Computed values

gaseous SiF3(NHtBu), name: (tert-butylamino)trifluorosilane | ωB97M-V//ωB97X-D3(BJ) | change in the cation's energy on relaxing from the neutral's geometry: -0.58 eV